First-principles data

Task: estimate the PBE result for Ta$_{2}$ZnSi (Pmmm, #47) (fixed Ta$_{2}$ZnGe cell).
Answer: density of electronic states g(E) within roughly 0.2 eV on either side of the Fermi level 0.463 states/eV per atom

Q: What does LDA give for CoCu (P$\bar{6}$m2, #187) (-2.4% biaxial (11$\bar{2}$0) strain at constant perpendicular cell length)?
A: The density of electronic states g(E) within roughly 0.2 eV on either side of the Fermi level is 1.197 states/eV per atom, the ⟨v$_{F}$⟩ is 2.752 10⁵ m/s, the spin polarisation near the Fermi level is -62.54 % and the largest local spin magnetic moment μ$_{spin}$ is 1.337 μB.

Q: What does PBEsol give for AgCu$_{2}$Sn (Pmm2, #25) (-0.75% [001] uniaxial strain) (remark: doubtful)?
A: The density of electronic states g(E) within roughly 0.2 eV on either side of the Fermi level is 0.276 states/eV per atom.

Q: What does r2SCAN give for CoNiSe$_{2}$ (P$\bar{3}$m1, #164) (+2% biaxial (0001) strain at constant perpendicular cell length)?
A: The density of electronic states g(E) within roughly 0.2 eV on either side of the Fermi level is 0.816 states/eV per atom and the ⟨v$_{F}$⟩ is 3.305 10⁵ m/s.